Computed values

Compound & Case & Theory & Remark & Result \\
\hline
amorphous InGaZnO_x (In/Ga/Zn molar ratio 10/1/1) & O atom (neighbours Ga at 1.87 Å (which has 4 O), Zn at 1.89 Å (4 O), In at 2.24 Å (5 O), In at 2.55 Å (5 O)), defect-free, quenched sample 7, 1 eV broadening, energy scale calibrated to ZnO's measured peak & r2SCAN with a full core hole & not checked against measurements; a learned potential made the glass & O K-edge XAS peak cross-section (1st of 3 peaks) 1.19 Mb; O K-edge XAS peak cross-section (peak 2 of 3) 0.82 Mb; O K-edge absorption cross section at the 3rd of 3 peaks 0.44 Mb \\
amorphous InGaZnO4 (cooled at 3 K/ps) & O atom (neighbours Ga at 1.82 Å (which has 4 O), Ga at 1.83 Å (4 O), Zn at 2.00 Å (4 O)), defect-free, quenched sample 7, 1 eV broadening, energy scale calibrated to ZnO's measured peak & LAK with a full core hole on r2SCAN geometries & not checked against measurements; a learned potential made the glass & O K-edge XAS peak cross-section (1st of 2 peaks) 0.96 Mb; O K-edge XAS peak cross-section (peak 2 of 2) 0.94 Mb \\
amorphous InGaZnO_x (In/Ga/Zn molar ratio 1/3/2) & O atom (neighbours Ga at 1.86 Å (which has 4 O), Zn at 1.94 Å (4 O), In at 2.14 Å (5 O)), defect-free, quenched sample 5, 1 eV broadening, energy scale calibrated to ZnO's measured peak & r2SCAN with a full core hole & not checked against measurements; a learned potential made the glass & O K-edge XAS peak cross-section (1st of 3 peaks) 0.96 Mb; O K-edge XAS peak cross-section (peak 2 of 3) 0.85 Mb; O K-edge absorption cross section at the 3rd of 3 peaks 0.39 Mb \\
amorphous In-Ga-Zn oxide (In:Ga:Zn = 1:3:6) & O atom (neighbours Ga at 1.92 Å (which has 4 O), Ga at 2.00 Å (4 O), Zn at 2.06 Å (4 O), Zn at 2.26 Å (4 O); 2.39 Å from the defect) at an O vacancy (charge +2; the missing O was bonded to 1 Ga and 3 Zn; nearest metals Ga at 2.0 Å, Zn at 2.1 Å, Zn at 2.7 Å, Zn at 2.8 Å and Ga at 3.4 Å), 1 eV broadening, energy scale calibrated to ZnO's measured peak & LAK with a full core hole on r2SCAN geometries & not checked against measurements; a learned potential made the glass & O K-edge XAS peak cross-section (1st of 2 peaks) 1.33 Mb; O K-edge XAS peak cross-section (peak 2 of 2) 0.37 Mb \\
amorphous In-Ga-Zn oxide (In:Ga:Zn = 1:1:4) & mean spectrum of 8 random O atoms, defect-free, quenched sample 6, 1 eV broadening, energy scale calibrated to ZnO's measured peak & LAK with a full core hole on r2SCAN geometries & not checked against measurements; a learned potential made the glass & O K-edge peak absorption cross section (single peak) 0.98 Mb \\
amorphous In-Ga-Zn oxide (In:Ga:Zn = 2:1:2) & O atom (neighbours Zn at 1.99 Å (which has 4 O), In at 2.06 Å (5 O), In at 2.14 Å (6 O)), defect-free, quenched sample 4, 1 eV broadening, energy scale calibrated to ZnO's measured peak & r2SCAN with half a core hole & not checked against measurements; a learned potential made the glass & O K-edge XAS peak cross-section (1st of 5 peaks) 0.88 Mb; O K-edge XAS peak cross-section (peak 2 of 5) 0.88 Mb; O K-edge absorption cross section at the 3rd of 5 peaks 0.84 Mb; σ_peak (O K-edge, peak 4 of 5) 0.81 Mb; σ_peak (O K-edge, peak 5 of 5) 0.57 Mb \\
amorphous Ga-Zn mixed oxide with a molar Ga-to-Zn ratio of 5:1 & O atom (neighbours Ga at 1.84 Å (which has 4 O), Ga at 1.87 Å (4 O), Ga at 1.88 Å (5 O); 1.93 Å from the defect) at an O vacancy (charge +2; the missing O was bonded to 3 Ga; nearest metals Ga at 2.0 Å, Ga at 2.1 Å, Ga at 2.7 Å, Ga at 2.9 Å and Ga at 3.3 Å), 1 eV broadening, energy scale calibrated to ZnO's measured peak & r2SCAN with a full core hole & not checked against measurements; a learned potential made the glass; includes a lasting rearrangement of the glass & O K-edge XAS peak cross-section (1st of 3 peaks) 1.05 Mb; O K-edge XAS peak cross-section (peak 2 of 3) 1.19 Mb; O K-edge absorption cross section at the 3rd of 3 peaks 0.35 Mb \\
amorphous In-Ga mixed oxide with a molar In-to-Ga ratio of 1:2 & O atom (of a hydroxyl; neighbours Ga at 1.93 Å (which has 5 O), In at 2.41 Å (7 O); H at 0.971 Å; 0.97 Å from the defect) at interstitial H (charge +1; as a hydroxyl; nearest metals Ga at 2.3 Å, In at 2.7 Å, Ga at 3.1 Å, In at 3.3 Å and Ga at 3.3 Å), 1 eV broadening, energy scale calibrated to ZnO's measured peak & r2SCAN with half a core hole & not checked against measurements; a learned potential made the glass & O K-edge XAS peak cross-section (1st of 3 peaks) 1.51 Mb; O K-edge XAS peak cross-section (peak 2 of 3) 1.32 Mb; O K-edge absorption cross section at the 3rd of 3 peaks 0.53 Mb \\
amorphous In-Zn mixed oxide with a molar In-to-Zn ratio of 1:5 & O atom (neighbours Zn at 1.96 Å (which has 4 O), Zn at 2.08 Å (4 O), Zn at 2.08 Å (4 O), In at 2.09 Å (5 O)), defect-free, quenched sample 6, rearranged to a lower form, 1 eV broadening, energy scale calibrated to ZnO's measured peak & LAK with a full core hole on r2SCAN geometries & not checked against measurements; a learned potential made the glass & O K-edge XAS peak cross-section (1st of 3 peaks) 0.76 Mb; O K-edge XAS peak cross-section (peak 2 of 3) 0.66 Mb; O K-edge absorption cross section at the 3rd of 3 peaks 0.96 Mb \\
amorphous InGaZnO_x (In/Ga/Zn molar ratio 2/1/3) & O atom (neighbours Ga at 1.82 Å (which has 4 O), Zn at 1.97 Å (4 O), In at 2.19 Å (5 O)), defect-free, quenched sample 4, 1 eV broadening, energy scale calibrated to ZnO's measured peak & r2SCAN with a full core hole & not checked against measurements; a learned potential made the glass & O K-edge XAS peak cross-section (1st of 4 peaks) 0.93 Mb; O K-edge XAS peak cross-section (peak 2 of 4) 0.70 Mb; O K-edge absorption cross section at the 3rd of 4 peaks 0.38 Mb; σ_peak (O K-edge, peak 4 of 4) 0.38 Mb \\
amorphous InGaZnO_x (In/Ga/Zn molar ratio 4/1/1) & O atom (neighbours Zn at 1.96 Å (which has 4 O), In at 2.12 Å (5 O), In at 2.20 Å (6 O), In at 2.24 Å (5 O)), defect-free, quenched sample 5, rearranged to a lower form, 1 eV broadening, energy scale calibrated to ZnO's measured peak & r2SCAN with half a core hole & not checked against measurements; a learned potential made the glass & O K-edge XAS peak cross-section (1st of 2 peaks) 1.50 Mb; O K-edge XAS peak cross-section (peak 2 of 2) 0.75 Mb \\
amorphous In-Zn oxide (In:Zn = 5:1) & O atom (neighbours In at 2.17 Å (which has 6 O), In at 2.18 Å (4 O), In at 2.21 Å (6 O), In at 2.25 Å (5 O); 2.41 Å from the defect) at an O vacancy (charge 0; the missing O was bonded to 4 In; nearest metals In at 1.9 Å, In at 1.9 Å, In at 2.3 Å, In at 2.4 Å and In at 3.8 Å), 1 eV broadening, energy scale calibrated to ZnO's measured peak & LAK with a full core hole on r2SCAN geometries & not checked against measurements; a learned potential made the glass; it may ionize in a larger cell & O K-edge XAS peak cross-section (1st of 2 peaks) 1.18 Mb; O K-edge XAS peak cross-section (peak 2 of 2) 0.68 Mb \\
amorphous In-Zn mixed oxide with a molar In-to-Zn ratio of 1:2 & O atom (of a hydroxyl; neighbours In at 2.10 Å (which has 6 O), Zn at 2.11 Å (4 O), Zn at 2.43 Å (5 O); H at 0.968 Å; 0.97 Å from the defect) at interstitial H (charge +1; as a hydroxyl; nearest metals Zn at 2.5 Å, In at 2.6 Å, Zn at 2.6 Å, Zn at 2.6 Å and In at 3.0 Å), 1 eV broadening, energy scale calibrated to ZnO's measured peak & r2SCAN with half a core hole & not checked against measurements; a learned potential made the glass; includes a lasting rearrangement of the glass & O K-edge XAS peak cross-section (1st of 3 peaks) 1.27 Mb; O K-edge XAS peak cross-section (peak 2 of 3) 0.89 Mb; O K-edge absorption cross section at the 3rd of 3 peaks 0.79 Mb \\
amorphous Ga-Zn mixed oxide with a molar Ga-to-Zn ratio of 1:1 & O atom (neighbours Ga at 1.91 Å (which has 4 O), Ga at 1.92 Å (4 O), Zn at 1.98 Å (4 O), Zn at 2.25 Å (4 O)), defect-free, quenched sample 2, 1 eV broadening, energy scale calibrated to ZnO's measured peak & r2SCAN with a full core hole & not checked against measurements; a learned potential made the glass & O K-edge peak absorption cross section (single peak) 1.38 Mb \\
amorphous In-Ga-Zn oxide (In:Ga:Zn = 1:2:1) & O atom (neighbours Ga at 1.82 Å (which has 4 O), In at 2.11 Å (5 O), In at 2.18 Å (5 O); 3.09 Å from the defect) at an O vacancy (charge 0; the missing O was bonded to 2 In and 1 Ga; nearest metals Zn at 1.5 Å, Ga at 1.8 Å, In at 2.2 Å, In at 2.4 Å and In at 3.7 Å), 1 eV broadening, energy scale calibrated to ZnO's measured peak & r2SCAN with half a core hole & not checked against measurements; a learned potential made the glass & O K-edge XAS peak cross-section (1st of 2 peaks) 0.84 Mb; O K-edge XAS peak cross-section (peak 2 of 2) 1.20 Mb \\
amorphous InGaZnO_x (In/Ga/Zn molar ratio 2/3/1) & O atom (neighbours Ga at 1.83 Å (which has 4 O), Ga at 1.87 Å (5 O), In at 2.06 Å (6 O)), defect-free, quenched sample 3, 1 eV broadening, energy scale calibrated to ZnO's measured peak & LAK with a full core hole on r2SCAN geometries & not checked against measurements; a learned potential made the glass & O K-edge XAS peak cross-section (1st of 4 peaks) 1.00 Mb; O K-edge XAS peak cross-section (peak 2 of 4) 0.88 Mb; O K-edge absorption cross section at the 3rd of 4 peaks 0.69 Mb; σ_peak (O K-edge, peak 4 of 4) 0.38 Mb \\
amorphous Ga-Zn mixed oxide with a molar Ga-to-Zn ratio of 1:2 & O atom (neighbours Zn at 1.86 Å (which has 2 O), Zn at 1.90 Å (4 O), Zn at 2.05 Å (4 O), Zn at 2.10 Å (4 O); 2.67 Å from the defect) at an O vacancy (charge 0; the missing O was bonded to 1 Ga and 3 Zn; nearest metals Zn at 1.4 Å, Ga at 1.7 Å, Zn at 2.5 Å, Zn at 2.7 Å and Zn at 2.8 Å), 1 eV broadening, energy scale calibrated to ZnO's measured peak & LAK with a full core hole on r2SCAN geometries & not checked against measurements; a learned potential made the glass & O K-edge XAS peak cross-section (1st of 3 peaks) 0.97 Mb; O K-edge XAS peak cross-section (peak 2 of 3) 0.92 Mb; O K-edge absorption cross section at the 3rd of 3 peaks 0.45 Mb \\
Ga2O3 in the amorphous phase & O atom (neighbours Ga at 1.84 Å (which has 4 O), Ga at 1.94 Å (6 O), Ga at 2.02 Å (6 O), Ga at 2.22 Å (5 O)), defect-free, quenched sample 8, 1 eV broadening, energy scale calibrated to ZnO's measured peak & r2SCAN with half a core hole & not checked against measurements; a learned potential made the glass & O K-edge XAS peak cross-section (1st of 3 peaks) 1.42 Mb; O K-edge XAS peak cross-section (peak 2 of 3) 1.00 Mb; O K-edge absorption cross section at the 3rd of 3 peaks 0.92 Mb \\
amorphous In-Ga mixed oxide with a molar In-to-Ga ratio of 2:1 & O atom (neighbours In at 2.00 Å (which has 5 O), In at 2.09 Å (5 O), In at 2.13 Å (6 O)), defect-free, quenched sample 7, 1 eV broadening, energy scale calibrated to ZnO's measured peak & LAK with a full core hole on r2SCAN geometries & not checked against measurements; a learned potential made the glass & O K-edge XAS peak cross-section (1st of 2 peaks) 0.95 Mb; O K-edge XAS peak cross-section (peak 2 of 2) 0.74 Mb \\
amorphous In-Ga-Zn oxide (In:Ga:Zn = 3:2:1) & O atom (neighbours Ga at 1.85 Å (which has 4 O), In at 2.21 Å (5 O), In at 2.28 Å (6 O), In at 2.32 Å (6 O)), defect-free, quenched sample 2, 1 eV broadening, energy scale calibrated to ZnO's measured peak & r2SCAN with a full core hole & not checked against measurements; a learned potential made the glass & O K-edge XAS peak cross-section (1st of 3 peaks) 1.12 Mb; O K-edge XAS peak cross-section (peak 2 of 3) 1.13 Mb; O K-edge absorption cross section at the 3rd of 3 peaks 0.72 Mb \\
amorphous InGaZnO_x (In/Ga/Zn molar ratio 1/4/1) & O atom (neighbours Ga at 1.85 Å (which has 5 O), Ga at 1.93 Å (5 O), In at 2.11 Å (5 O)), defect-free, quenched sample 7, 1 eV broadening, energy scale calibrated to ZnO's measured peak & r2SCAN with half a core hole & not checked against measurements; a learned potential made the glass & O K-edge XAS peak cross-section (1st of 3 peaks) 1.10 Mb; O K-edge XAS peak cross-section (peak 2 of 3) 1.11 Mb; O K-edge absorption cross section at the 3rd of 3 peaks 0.50 Mb \\
amorphous In-Ga mixed oxide with a molar In-to-Ga ratio of 1:1 & O atom (neighbours Ga at 1.84 Å (which has 4 O), Ga at 1.84 Å (4 O), In at 2.16 Å (6 O); 3.86 Å from the defect) at an O vacancy (charge 0; the missing O was bonded to 1 In and 2 Ga; nearest metals Ga at 1.4 Å, In at 1.9 Å, Ga at 2.2 Å, In at 3.6 Å and Ga at 3.7 Å), 1 eV broadening, energy scale calibrated to ZnO's measured peak & LAK with a full core hole on r2SCAN geometries & not checked against measurements; a learned potential made the glass & O K-edge XAS peak cross-section (1st of 4 peaks) 1.10 Mb; O K-edge XAS peak cross-section (peak 2 of 4) 0.85 Mb; O K-edge absorption cross section at the 3rd of 4 peaks 0.68 Mb; σ_peak (O K-edge, peak 4 of 4) 0.50 Mb \\
amorphous InGaZnO_x (In/Ga/Zn molar ratio 2/2/1) & O atom (of a hydroxyl; neighbours Ga at 1.97 Å (which has 5 O), Ga at 1.99 Å (5 O), Zn at 2.37 Å (5 O); H at 0.990 Å; 0.99 Å from the defect) at interstitial H (charge +1; as a hydroxyl; nearest metals Ga at 2.3 Å, Ga at 2.5 Å, Ga at 2.5 Å, In at 2.6 Å and Zn at 3.0 Å), 1 eV broadening, energy scale calibrated to ZnO's measured peak & r2SCAN with a full core hole & not checked against measurements; a learned potential made the glass & O K-edge XAS peak cross-section (1st of 3 peaks) 1.26 Mb; O K-edge XAS peak cross-section (peak 2 of 3) 1.24 Mb; O K-edge absorption cross section at the 3rd of 3 peaks 0.42 Mb \\
amorphous In-Ga oxide (In:Ga = 3:1) & O atom (neighbours Ga at 1.90 Å (which has 6 O), In at 2.11 Å (5 O), In at 2.18 Å (6 O)), defect-free, quenched sample 7, 1 eV broadening, energy scale calibrated to ZnO's measured peak & LAK with a full core hole on r2SCAN geometries & not checked against measurements; a learned potential made the glass & O K-edge XAS peak cross-section (1st of 3 peaks) 0.80 Mb; O K-edge XAS peak cross-section (peak 2 of 3) 0.75 Mb; O K-edge absorption cross section at the 3rd of 3 peaks 0.68 Mb \\